Computed values

| formula | space group | theory | volume per atom [Å³ per atom] |
|---|---|---|---|
| CoPt2NiSi4 | Pm | DFT-PBEsol | 13 |
| Ruddlesden-Popper Sr₃Mo₂O₇ | I4/mmm | DFT-PBE | 14 |